Simulation summary

rev-vdW-DF2 run on BH3 adsorbed on Ru(0001) precovered with 3.1 Me-amd per nm², 1.59 nm² cell, Me-amd: N,N'-dimethylacetamidinate finished: shortest B-Ru distance (adsorbate B, surface Ru) = 2.21 Å, shortest H-Ru distance (adsorbate H, surface Ru) = 1.72 Å, longest intra-adsorbate B-H bond length = 1.37 Å